HSE06 hybrid DFT gives RuCrTa2 [P4/mmm, no. 123] a formation energy of -0.25 eV/atom.
DFT-LDA gives ordered Sn0.125Ge0.75Si0.125 [P3m1, no. 156] (at a pressure of 1.5 GPa) an average volume per atom of 22.3 Å3/atom.
GFN1-xTB (tight binding) gives Al8P3As4Sb [Pm, no. 6] a frequency of the highest optical mode at Γ in the computed cell of 428.3 cm^-1.
DFT (PBEsol) gives ordered Ga0.5In0.5N [Pmn21, no. 31] an average volume per atom of 13.3 Å3/atom.
DFT (PBEsol) predicts that Al2Ga3N4P [R3m, no. 160] (+1% biaxial (10-10) strain at constant perpendicular cell length) (remark: without LO-TO splitting) has a highest Γ-point phonon frequency of 697 cm^-1.
r2SCAN meta-GGA gives Cd2Ge2P3Sb [C2, no. 5] an average volume per atom of 24.5 Å3/atom.
r2SCAN meta-GGA gives Ga2In2Ba [I4/mmm, no. 139] (biaxially strained by +2.4% in the (110) plane) a DOS near E_F (about ±0.2 eV) of 0.246 states/eV per atom, an E_strain of 8.432 meV per atom and a half-trace of the in-plane stress tensor (compression negative) of 2.054 GPa.
DFT (PBEsol) predicts that shirokshinite (Mg2NaKSi4O10F2) (-3% uniaxial strain parallel to [100]) (remark: without LO-TO splitting) has a highest Γ-point phonon frequency of 1125 cm^-1.
PBEsol+DMFT gives FeMnCo2 [P4/mmm, no. 123] a largest paramagnetic-state d-shell local moment at long times of 3.326 μ_B and a largest equal-time local magnetic moment of any d shell of 3.534 μ_B.
PBEsol+SOC predicts that PtPO2F6 [Cmmm, no. 65] has a theoretical band gap E_g of 0.15 eV.
PBEsol+DMFT predicts that PtPdIn [C2/m] has a largest paramagnetic-state d-shell local moment at long times of 0.016 μ_B, a largest equal-time local magnetic moment of any d shell of 0.695 μ_B and a ratio of the quasiparticle effective mass to the band mass of 1.013.
HSE06 hybrid DFT gives ScPtPdIn [F-43m] a formation energy of -1.10 eV/atom.
r2SCAN meta-GGA gives Ni2NbW6Ta3 [Immm, no. 71] (in the unit cell of Ta3W6NbMo2) a lowest optical phonon frequency at Γ (imaginary shown as negative) of 102.6 cm^-1.
Measurements on GeO2 (P3121) find a band gap of 6.6 eV (hexagonal, quartz type). HSE06 hybrid DFT predicts that alpha-quartz GeO2 [P3121] has a theoretical band gap E_g of 5.48 eV.
rev-vdW-DF2 gives PtTa2W [P4/mmm, no. 123] an average volume per atom of 16.7 Å3/atom.
r2SCAN meta-GGA predicts that MoTiSi4 [C2/m, no. 12] has an avg. NN distance at the Ti site (10 neighbors) of 2.650 angstrom.